crystal; system; theory; remark; result
amorphous HfO2 with 6.7 OH per nm²; "reaction O-H* + HfCp2Cl2 → O-Hf(C5H5)Cl2* + CpH (HfCp2Cl2 = dichlorobis(cyclopentadienyl)hafnium) at a full inhibitor layer of aniline (bound by aniline + OH* → C6H6N* + H2O; 4.2 per nm²), 1.19 nm² cell, gas at 10 Pa"; transition-state theory on optB88-vdW//r2SCAN+rVV10; "not checked against measurements; from a constrained structure, not a true saddle; one patch of a glass that a learned potential made; with estimated vibrations"; log10 of the surface reaction rate constant relative to the adsorbed state, k in s⁻¹, T = 250 °C -42.5
a-Si₂N₂O surface with 1.7 NH₂ nm⁻², 3.4 OH nm⁻² and 3.4 NH nm⁻²; reaction N-H* + RuO4 → N-RuO3(OH)*, 1.18 nm² cell, gas at 10 Pa; transition-state theory on HSE06-D3(BJ)//r2SCAN+rVV10; "r2SCAN+rVV10 missed its lab check on sticking probabilities; an electron probably moves on adsorption; its edge-sharing tetrahedra may be unusually reactive; one patch of a glass that a learned potential made; the slab has a lower form; with estimated vibrations"; log10 of the surface reaction rate constant relative to the adsorbed state, k in s⁻¹, T = 250 °C -2.0
a-SiO₂ with a surface OH coverage of 4.1 per nm²; "reaction [C5H13O2Si]* + Mo(CO)6 → [C5H13O2Si]Mo(CO)5* + CO at a full inhibitor layer of trimethoxy(propyl)silane (bound by Si(nPr)(OMe)3 + H* → SiC5H13O2* + CH4O; 2.8 per nm²), less one molecule per cell,, 1.45 nm² cell, gas at 10 Pa"; transition-state theory on HSE06-D3(BJ)//r2SCAN+rVV10; "not checked against measurements; one patch of a glass that a learned potential made; the slab has a lower form; with estimated vibrations"; log10 of the surface reaction rate constant relative to the adsorbed state, k in s⁻¹, T = 250 °C -4.4
bare W(110) slab; "reaction MoO2Cl2 → MoO2Cl* + Cl* at a full inhibitor layer of butanethiol (bound by BuSH → C4H9* + S* + ½ H2; 2.7 per nm²), 1.48 nm² cell, gas at 10 Pa"; transition-state theory on rev-vdW-DF2//r2SCAN+rVV10; "not checked against measurements; from a constrained structure, not a true saddle; the adsorbed precursor is ionized, so this holds only at about one per cell; the inhibitors move aside, over an unknown barrier; the top may be a constrained point on the way into the layer; with estimated vibrations"; log10 of the surface reaction rate constant relative to the adsorbed state, k in s⁻¹, T = 400 °C 5.6
hydroxylated monoclinic ZrO2(-111), with 4.5 bridging OH per nm²; "reaction [C4H8O]H* + Ru(EtCp)2 → [C4H8O]Ru(EtCp)* + EtCpH (Ru(EtCp)2 = bis(ethylcyclopentadienyl)ruthenium) at a full inhibitor layer of butanal (bound by butanal + H* → C4H9O*; 3.0 per nm²), less one molecule per cell,, 1.33 nm² cell, gas at 10 Pa"; transition-state theory on ωB97M-V//r2SCAN+rVV10; "not checked against measurements; an unconfirmed saddle; with estimated vibrations"; log10 of the surface reaction rate constant relative to the adsorbed state, k in s⁻¹, T = 250 °C -16.4
Cu₂O(100) with 5.6×10¹⁴ cm⁻² bridging OH (copper native oxide model); "reaction O-H* + MoCl5 → O-MoCl4* + HCl at a full inhibitor layer of ethanol (bound by EtOH + OH* → C2H5O* + H2O; 5.6 per nm²), less one molecule per cell,, 1.43 nm² cell, gas at 10 Pa"; transition-state theory on HSE06-D3(BJ)//r2SCAN+rVV10; "not checked against measurements; an unconfirmed saddle; with estimated vibrations"; log10 of the surface reaction rate constant relative to the adsorbed state, k in s⁻¹, T = 400 °C 5.5
(3 NH₂ + 1 NH₃) per 4 top Al atoms on AlN(0001); reaction NH2* + BuPO3H2 → O2P(OH)Bu* + NH3 (BuPO3H2 = butylphosphonic acid), 1.00 nm² cell, gas at 10 Pa; transition-state theory on rev-vdW-DF2//r2SCAN+rVV10; "this method missed its lab check on sticking probabilities; a higher saddle may lie on the way; the polar slab has an unscreened field; with estimated vibrations"; log10 of the surface reaction rate constant relative to the adsorbed state, k in s⁻¹, T = 250 °C -16.8
clean (100) surface of TiN; "reaction HfCpCl3 → C5H4Cl3Hf* + H* (by C-H scission, with the H going to the surface's N; HfCpCl3 = trichloro(cyclopentadienyl)hafnium), 1.16 nm² cell, gas at 10 Pa"; transition-state theory on optB88-vdW//r2SCAN+rVV10; "r2SCAN+rVV10 missed its lab check on sticking probabilities; with estimated vibrations"; log10 of the surface reaction rate constant relative to the adsorbed state, k in s⁻¹, T = 250 °C 3.1
amorphous Al2O3 with 7.2 OH per nm²; "reaction MoCl5 → MoCl4* + Cl* at a full inhibitor layer of hexafluoroacetylacetone (enol) (bound by Hhfac + OH* → C5HO2F6* + H2O; 2.7 per nm²), less one molecule per cell,, 1.11 nm² cell, gas at 10 Pa"; transition-state theory on optB88-vdW//r2SCAN+rVV10; "not checked against measurements; one patch of a glass that a learned potential made; the slab has a lower form; with estimated vibrations"; log10 of the surface reaction rate constant relative to the adsorbed state, k in s⁻¹, T = 400 °C 7.1
amorphous Si₃N₄ with 4.3×10¹⁴ cm⁻² NH₂ and 4.3×10¹⁴ cm⁻² NH; "reaction RuO4 → RuO4* (in which the surface's Si-N bond parts) at a full inhibitor layer of trichloro(propyl)silane (bound by Si(nPr)Cl3 + H* → SiC3H7Cl2* + HCl; 2.6 per nm²), less one molecule per cell,, 1.16 nm² cell, gas at 10 Pa"; transition-state theory on rev-vdW-DF2//r2SCAN+rVV10; "not checked against measurements; a structure isn't fully relaxed; from a constrained structure, not a true saddle; its edge-sharing tetrahedra may be unusually reactive; its electronic state is in doubt; one patch of a glass that a learned potential made; the slab has a lower form; with estimated vibrations"; log10 of the surface reaction rate constant relative to the adsorbed state, k in s⁻¹, T = 250 °C -21.9
amorphous WO3 with 4.1 OH per nm² (a model of tungsten's native oxide); "reaction Hf(NMe2)4 → HfC8H24N4(H2)* (in which the surface's O-H bond parts, with what it took from the surface in brackets; Hf(NMe2)4 = tetrakis(dimethylamido)hafnium) at a full inhibitor layer of (dimethylamino)trimethylsilane (bound by SiMe3(NMe2) + H* → SiC3H9* + C2H7N; 2.7 per nm²), 1.46 nm² cell, gas at 10 Pa"; transition-state theory on rev-vdW-DF2//r2SCAN+rVV10; "not checked against measurements; a higher saddle may lie on the way; from a constrained structure, not a true saddle; one patch of a glass that a learned potential made; with estimated vibrations"; log10 of the surface reaction rate constant relative to the adsorbed state, k in s⁻¹, T = 250 °C -22.9
w-CoO(0001) with a bridging OH density of 5.7 × 10¹⁴ cm⁻² (Co native oxide model); "reaction [C5H7O2]* + Ru(tmm)(CO)3 → [C5H7O2]Ru(tmm)(CO)2* + CO (Ru(tmm)(CO)3 = tricarbonyl(trimethylenemethane)ruthenium) at a full inhibitor layer of acetylacetone (enol) (bound by Hacac + OH* → C5H7O2* + H2O; 2.8 per nm²), 1.40 nm² cell, gas at 10 Pa"; transition-state theory on optB88-vdW//r2SCAN+rVV10; "not checked against measurements; from a constrained structure, not a true saddle; other bonds change too; this method nearly closes the oxide's gap; with estimated vibrations"; log10 of the surface reaction rate constant relative to the adsorbed state, k in s⁻¹, T = 250 °C -31.2
a-TiO₂ with a surface OH coverage of 4.1 per nm²; reaction butanal → butanal* (bound by its C and its O), 1.46 nm² cell, gas at 10 Pa; transition-state theory on HSE06-D3(BJ)//r2SCAN+rVV10; "r2SCAN+rVV10 missed its lab check on sticking probabilities; one patch of a glass that a learned potential made; with estimated vibrations"; log10 of the surface reaction rate constant relative to the adsorbed state, k in s⁻¹, T = 250 °C 6.7
bare Mo(110) slab; "reaction Mo(CO)6 → Mo(CO)6* (between the inhibitors) at a full inhibitor layer of pyridine (bound by pyridine → C5H4N* + ½ H2; 4.6 per nm²), less one molecule per cell,, 1.54 nm² cell, gas at 10 Pa"; transition-state theory on rev-vdW-DF2//r2SCAN+rVV10; "not checked against measurements; from a constrained structure, not a true saddle; the top may be a constrained point on the way into the layer; with estimated vibrations"; log10 of the surface reaction rate constant relative to the adsorbed state, k in s⁻¹, T = 250 °C 9.4
a-Ta₂O₅ with a surface OH coverage of 4.7 per nm²; reaction MoO2Br2 → MoO2Br* + Br*, 1.27 nm² cell, gas at 10 Pa; transition-state theory on optB88-vdW//r2SCAN+rVV10; "r2SCAN+rVV10 missed its lab check on sticking probabilities; a higher saddle may lie on the way; includes a surface proton's move; one patch of a glass that a learned potential made; other bonds change too; the saddle may be that of another motion; the slab has a lower form; with estimated vibrations"; log10 of the surface reaction rate constant relative to the adsorbed state, k in s⁻¹, T = 250 °C 12.3
bare Ru(0001) slab; "reaction Ru(tmm)(CO)3 → Ru(tmm)(CO)2* + CO* (Ru(tmm)(CO)3 = tricarbonyl(trimethylenemethane)ruthenium) at a full inhibitor layer of trimethylamine (bound by NMe3 → C3H8N* + ½ H2; 3.2 per nm²), less one molecule per cell,, 1.57 nm² cell, gas at 10 Pa"; transition-state theory on rev-vdW-DF2//r2SCAN+rVV10; "not checked against measurements; from a constrained structure, not a true saddle; the inhibitors move aside, over an unknown barrier; the top may be a constrained point on the way into the layer; with estimated vibrations"; log10 of the surface reaction rate constant relative to the adsorbed state, k in s⁻¹, T = 250 °C 6.1
bare Pt(111) slab; "reaction MoCl5 → MoCl4* + Cl* at a full inhibitor layer of acetylacetone (enol) (bound by Hacac → C5H7O2* + ½ H2; 2.4 per nm²), 1.67 nm² cell, gas at 10 Pa"; transition-state theory on optB88-vdW//r2SCAN+rVV10; "not checked against measurements; a higher saddle may lie on the way; a surface atom is drawn up, over an unknown barrier; an unconfirmed saddle; the inhibitors move aside, over an unknown barrier; with estimated vibrations"; log10 of the surface reaction rate constant relative to the adsorbed state, k in s⁻¹, T = 400 °C -1.2